First-principles data

| formula | space group | system | functional | remark | substitution energy [eV] |
|---|---|---|---|---|---|
| monoclinic Mn2 O8 V3 | C2/m, #12 | Bi_Mn, 1 in 4 | r2SCAN+rVV10 | doubtful: it includes the strain energy of another functional's geometry | 2.3 |
| BaZnGa | P63/mmc | Cs substituting for Ba, 1 in 8 | SevenNet-l3i5 (machine-learned potential) | - | 1.4 |
| orthorhombic Sr2CuO3 (distrontium cuprate) | Immm, #71 | Sb_Cu, 1 in 5 | HSE06 | doubtful: it includes the strain energy of another functional's geometry | -0.3 |
| tetragonal PdSe (palladium(II) selenide) | P4_2/m, #84 | Be_Pd (site 1 of 3), 1 in 16 | PBEsol | - | 0.2 |
| hexagonal B3 Ru2 | P6_3/mmc, #194 | Au_Ru, 1 in 16 | optB88-vdW | doubtful: it includes the strain energy of another functional's geometry | 3.9 |
| monoclinic Ge2 La1 Pt1 | P2_1/m, #11 | Sn_Ge (3-fold site), 1 in 16 | HSE06 | doubtful: it includes the strain energy of another functional's geometry | 0.3 |
| β-strontium orthosilicate | - | Cu_Si, 1 in 4 | r2SCAN | - | 10.0 |
| S4 Sn1 Zr1 | - | Bi_Sn in a sheet, 1 in 6 | GAM | doubtful: it includes the strain energy of another functional's geometry | 0.9 |
| Ca1 O6 S2 | - | Na_Ca in a sheet, 1 in 4 | r2SCAN | - | 5.5 |
| tetragonal Li2 Se4 Sn1 Sr1 | I-42m, #121 | Cd_Li, 1 in 8 | LDA | doubtful: it includes the strain energy of another functional's geometry | 2.5 |
| rhombohedral Sb2 Se2 Te1 | R-3m, #166 | Ga_Sb, 1 in 26 | HSE06+D3(BJ) | - | -0.3 |
| Mg3CdSe4 | P-43m | As substituting for Se, 1 in 16 | r2SCAN | - | 3.1 |
| NiIn5 | I4/mcm | Ge substituting for In (10-fold site), 1 in 20 | PBEsol | - | 0.2 |
| trigonal C5 Si3 Ta1 Ti1 | P3m1, #156 | N_C (site 2 of 5), 1 in 20 | LDA | doubtful: it includes the strain energy of another functional's geometry | -2.1 |
| tetragonal Au1 Cu1 In2 Te4 | I-4, #82 | Cd_Au, 1 in 5 | r2SCAN | doubtful | -0.3 |
| rhombohedral Be1 Hg1 S2 | R3m, #160 | Ga_Hg, 1 in 13 | r2SCAN | doubtful | -0.7 |
| Ni2Si | P-62m | Al substituting for Si (11-fold site), 1 in 9 | r2SCAN+rVV10 | - | 0.3 |
| FeCo4Ni3B4 | Amm2 | Ru substituting for Co (next to 4 B, 2 Co and 9 Ni), 1 in 12 | MACE-MPA-0 (machine-learned potential) | - | 0.7 |
| IrNi6Cu | P4/mmm | Pt substituting for Ni (next to 4 Ir and 8 Ni), 1 in 24 | r2SCAN | doubtful: it includes the strain energy of another functional's geometry | 0.1 |
| orthorhombic Cu1 Mg1 S4 Sn1 | Imma, #74 | Sb_Mg, 1 in 4 | WC | doubtful: it includes the strain energy of another functional's geometry | 1.0 |
| cubic Ba2 Cu1 O6 Po1 | Fm-3m, #225 | Te_Po, 1 in 4 | r2SCAN | - | -2.0 |
| rock-salt GaN | Fm-3m | Br substituting for N, 1 in 27 | r2SCAN | - | 5.4 |
| cubic Co4 Mn1 Y1 | F-43m, #216 | Cd_Mn, 1 in 4 | MS0 | doubtful: it includes the strain energy of another functional's geometry | -0.9 |
| alpha-Sn | Fd-3m | Lu substituting for Sn, 1 in 32 | r2SCAN | doubtful | 0.8 |
| Ni2AgCuIn8 | P422 | Fe substituting for Ni (site 2 of 2), 1 in 4 | r2SCAN | - | 0.8 |
| monoclinic Al3 As6 Ga5 Sb2 | Pm, #6 | Se_Sb (next to 1 Al and 3 Ga), 1 in 4 | r2SCAN | doubtful | -0.1 |
| rhombohedral Mg2 Pd3 Sn2 | R3m, #160 | Li_Pd (site 2 of 3), 1 in 12 | optB86b-vdW | doubtful: it includes the strain energy of another functional's geometry | 0.9 |
| rhombohedral B2 O6 Pb1 Zr1 | R-3, #148 | Bi_Pb, 1 in 7 | LDA | doubtful: it includes the strain energy of another functional's geometry | 2.6 |
| rhombohedral Fe3 Mg2 P1 | R-3m, #166 | Zn_Fe, 1 in 12 | PET-OMat-S (machine-learned potential) | not the ground state | 0.0 |
| AuCoS2 | P2/c | Hg substituting for Au, 1 in 8 | r2SCAN+SOC | doubtful: it includes the strain energy of another functional's geometry | 0.3 |
| trigonal C3 N3 V2 Zr4 | P3m1, #156 | Mo_V (next to 6 N), 1 in 6 | r2SCAN | - | 1.3 |
| tetragonal Ga1 P1 Se4 | P-42c, #112 | Sb_Se, 1 in 32 | TM | doubtful: it includes the strain energy of another functional's geometry | 1.4 |